Calculated properties

the gas-phase ion-pair formation e⁻ + SnMe3(GeH3) → SnMe2(GeH3)⁺ + CH3⁻ + e⁻ by r2SCAN-D4//ωB97X-D3(BJ) (remark: not checked against measurements) => thermochemical threshold energy at 0 K 9.27 eV